DFT results

r²SCAN run on F_O in low-density a-InGaZnO4 (5.24 g/cm³), at the oxygen site bound to gallium at 1.84 and 1.84 Å and to zinc at 2.04 Å before defect formation (remark: a learned potential made the glass; not checked against measurements; one site in one model) finished: Fermi level, counted upwards from the conduction band minimum, at which the ion takes two electrons and parts into a neutral O vacancy and a distant ion (charge +1) = 0.37 eV
HSE run on F on O's site in amorphous In-Ga oxide (In:Ga = 1:5), at an O site originally bonded to Ga at 1.89 Å, Ga at 1.93 Å, Ga at 2.06 Å, Ga at 2.28 Å (remark: a learned potential made the glass; not checked against measurements; one site in one model; includes a lasting rearrangement of the glass) finished: Fermi level, counted upwards from the conduction band minimum, at which the ion takes two electrons and parts into a neutral O vacancy and a distant ion (charge +1) = 0.61 eV
HISS run on single F-for-O substitution in an amorphous oxide with cation composition In:Ga:Zn = 1:3:2, O site originally coordinated by three Ga atoms at 1.87, 1.87 and 1.88 Å (remark: a learned potential made the glass; not checked against measurements; one site in one model) finished: Fermi level, counted upwards from the conduction band minimum, at which the ion takes two electrons and parts into a neutral O vacancy and a distant ion (charge +1) = 0.17 eV
DD-PBE0 run on single Cl-for-O substitution in amorphous-phase In2O3, in place of an O atom that was bonded to four In atoms at 2.12, 2.15, 2.17 and 2.47 Å (remark: a learned potential made the glass; not checked against measurements; one site in one model) finished: Fermi level, counted upwards from the conduction band minimum, at which the ion takes two electrons and parts into a neutral O vacancy and a distant ion (charge +1) = 0.22 eV
HSE run on single F-for-O substitution in an amorphous oxide with cation composition In:Ga:Zn = 1:4:1, mean of 4 sites, 3 Ga neighbours of the replaced O (remark: a learned potential made the glass; not checked against measurements; some of the neutral vacancies are shallow in r2SCAN, and may ionise in a larger cell) finished: Fermi level, counted upwards from the conduction band minimum, at which the ion takes two electrons and parts into a neutral O vacancy and a distant ion (charge +1) = 0.19 eV
r²SCAN run on F-doped amorphous Ga-Zn-O (one F_O, Ga:Zn = 1:5), O site originally coordinated by Ga (1.80 Å) and two Zn (1.89 and 1.98 Å) (remark: a learned potential made the glass; not checked against measurements; one site in one model) finished: Fermi level, counted upwards from the conduction band minimum, at which the ion takes two electrons and parts into a neutral O vacancy and a distant ion (charge +1) = 0.61 eV